Os_{Zr} in m-ZrO2 (charge -3, spin 1/2, about C1 symmetry, nucleus: Zr with 7 O at 2.06 to 2.22 Å, 3.55 Å from the atom with the most spin) was studied in PBEsol on HSE06 geometries (remark: hardly checked against measurements for such a metal; this charge is never the stable one; the isotropic part is numerically unsure by about 3 MHz; the isotropic part lacks core polarization), where its ⁹¹Zr isotropic hyperfine coupling constant equals -6.99 MHz. Within hybrid DFT (HSE06), the (F_{O} + Ga_{Hf}) complex in ordered Hf0.5Zr0.5O2 in No. 7 (polar orthorhombic phase, Hf and Zr in alternate (001) planes, charge -1, spin 1/2, on the O site with 2 Hf and 1 Zr at a mean 2.11 Å, about C1 symmetry, nucleus: Zr with 7 O at 2.01 to 2.30 Å, 3.45 Å from the atom with the most spin) (remark: this charge is never the stable one; the isotropic part is numerically unsure by about 3 MHz; the isotropic part lacks core polarization) is found to have a ⁹¹Zr isotropic hyperfine coupling constant of -2.79 MHz. Within DD-PBE0 on HSE06 geometries, the (Zr_{Hf} + O_{i}) complex in monoclinic HfO2 (charge -1, spin 1/2, about C1 symmetry, nucleus: Zr with 8 O at 2.06 to 2.38 Å, part of the defect, 2.35 Å from the atom with the most spin) (remark: this charge is never the stable one; the isotropic part is numerically unsure by about 3 MHz; the isotropic part lacks core polarization) is found to have a ⁹¹Zr isotropic hyperfine coupling constant of 4.01 MHz. The (La_{Zr} + H_{i}) complex in zircon (ZrSiO4) (charge +2, spin 1, about C1 symmetry, nucleus: Zr with 8 O at 2.05 to 2.31 Å, 8.31 Å from the atom with the most spin) was studied in DD-PBE0 on HSE06 geometries (remark: the defect's images may have set the spin's place; the isotropic part is numerically unsure by about 3 MHz; the isotropic part lacks core polarization), where its ⁹¹Zr isotropic hyperfine coupling constant equals 5.33 MHz.